| Crystal | Space group | Theory | Result |
|---|---|---|---|
| ordered Si0.5Ge0.5N | #31 | HSE06 | hole effective mass (harmonic mean over directions) 0.362 m_e; SiN–GeN mixing energy (Pnnm endmembers as reference) -14.47 meV/atom |
| WS3 | #74 | HISS | average DOS within approximately ±0.4 eV of the Fermi level 0.408 states/eV per atom; largest normal-mode wavenumber at the simulation cell's Brillouin-zone center 511.4 cm^-1 |